crystal	case	theory	remark	result
fcc Rh(111) with one adsorbed Al atom per cell	100 Å² surface cell	DFT (r2SCAN)	-	average interfacial Rh-Al bond length (added atoms to substrate) 2.39 Å
dissociation of adsorbed CH$_{3}$CO into adsorbed CH$_{2}$CO and H on Zn-precovered Ir(111) (15.5 Zn atoms per nm²)	surface cell area 1.03 nm²	harmonic transition-state theory on optB88-vdW//rev-vdW-DF2	the same calculation in rev-vdW-DF2 missed its lab check on clean surfaces' barriers	log10(k$_{1}$/s⁻¹), forward step, T = 200 °C -3.5; log10(k$_{1}$/s⁻¹), forward step, T = 300 °C -0.7; log10(k$_{1}$/s⁻¹), forward step, T = 400 °C 1.2; 300 °C reverse rate constant per site at unit coverages, log10(k/s⁻¹) 8.8
low-density amorphous InGaZnO$_{4}$ (5.53 g/cm³)	Zn atom (neighbours O at 2.02, 2.03 and 2.12 Å; H at 1.66 Å; nearest metal Zn at 2.80 Å; 1.54 Å from the defect) at an O vacancy holding one H (charge +1; as H on metal; the missing O was bonded to 1 In and 2 Zn; nearest metals Zn at 1.5 Å, Zn at 1.6 Å, In at 2.5 Å, Ga at 2.9 Å and Zn at 3.4 Å)	LAK ΔSCF on r²SCAN geometries	not checked against measurements; a learned potential made the glass; without the cell's charged background, about 0.2 eV higher per unit of positive charge	Zn 2p chemical shift in binding energy, referenced to the average of all Zn sites in the defect-free film 0.44 eV
amorphous SiO$_{2}$ after drying, with exposed, strained Si and a free OH coverage of 1.4 per nm²	butanethiol adsorbed, 10 Pa gas pressure, 1.45 nm² cell	transition-state theory on ωB97M-V//r²SCAN+rVV10	not checked against measurements; one patch of a glass that a learned potential made; the slab has a lower form	log10 θ$_{eq}$ of the intact molecule at 250 °C, neglecting reactions -3.7
dissociative electron attachment to gas-phase InO$_{2}$ yielding O⁻ and InO	-	ωB97M-V//ωB97X-D3(BJ)	not checked against measurements	minimum energy thermochemically required for the reaction at 0 K 0.77 eV
the aqueous cleavage of the Si-C bond of Si(NH2)3-CH2SiH3 (a cluster model of SiCN) by OH⁻	3 further explicit waters, etchant at 1 mol/L, associative path	ωB97M-V/SMD//B3LYP-D4	this method missed its lab check	electronic energy of the pre-reaction complex with respect to the separated reactants -37.2 kJ/mol; ΔE‡_el (separated reactants → TS1, Si-O bond formation) -5.1 kJ/mol; electronic energy change on forming the intermediate adduct from the isolated reactants -35.4 kJ/mol; ΔE(TS2, Si–C cleavage + H transfer) vs. separated reactants 28.4 kJ/mol; product complex (PC) electronic energy relative to infinitely separated reactants -138.9 kJ/mol
N-doped amorphous Ga-Zn-O (one N_O, Ga:Zn = 1:2)	charge 0, with N bonded to Zn at 1.93 Å, Ga at 1.94 Å, Zn at 1.95 Å, Zn at 2.06 Å	DFT (r2SCAN)	a learned potential made the glass	QTAIM charge of that N atom -1.30 e
Si(110), with one H on each top Si atom	PH3 adsorbed, 1.25 nm² cell, gas at 10 Pa	transition-state theory on ωB97M-V//r²SCAN+rVV10	not checked against measurements	log10 θ$_{eq}$ of the intact molecule at 250 °C, neglecting reactions -8.1